r²SCAN on HSE06 geometries gives the (C_Si–In_Si) defect complex in Si (charge 0, spin 1/2, about Cs symmetry, nucleus: Si with 3 Si at 2.33 to 2.35 Å and 1 In at 2.56 Å, 4.05 Å from the atom with the most spin) (remark: the cell is far too small for this state; the isotropic part lacks core polarization) an isotropic ²⁹Si hyperfine coupling a of 1.68 MHz and an axial ²⁹Si hyperfine coupling b (A∥ = a + 2b) of -1.59 MHz.
r²SCAN on HSE06 geometries predicts that vanadium (V, which isn't a vacancy) on Si's site next to interstitial C in 4H-SiC [P63mc] (4H polytype, charge 0, spin 1/2, on the quasi-cubic site of Si, about Cs symmetry, nucleus: Si with 4 C at 1.86 to 1.90 Å, 3.11 Å from the atom with the most spin, mean of 2 alike) (remark: the isotropic part lacks core polarization) has an isotropic ²⁹Si hyperfine coupling a of -27.8 MHz and an axial ²⁹Si hyperfine coupling b (A∥ = a + 2b) of -1.48 MHz.